Computed values

| Formula | Case | Theory | Remark | Result |
|---|---|---|---|---|
| AlF3 | recoiling Al atom, α-AlF3 structure, bonded to 6 F, 176-atom cell at 0 K, kicked along [-0.73 1 -0.27 0.68], 43° from pointing at a bonded neighbour, on a line that passes 0.8 Å from the F atom 3.6 Å ahead, one trajectory after a recoil of 29.7 eV | PBEsol on r2SCAN geometries | not checked against measurements | excess potential energy ΔE_pot over the pristine lattice at the trajectory's highest-energy snapshot 20.15 eV |
| silicon-doped InSb (F-43m) with a dopant concentration of 9.0×10²⁰ atoms/cm³ (6.25% of the indium replaced) | neutral dopants in a periodic supercell, lattice constants fixed at the undoped r2SCAN+rVV10 values, without SOC | LAK on r2SCAN geometries | the same calculation in HSE06 missed its lab check; the sampled k-points may miss some valleys | m*_opt (electrons) 0.213 m_e; bare plasma energy 2.41 eV |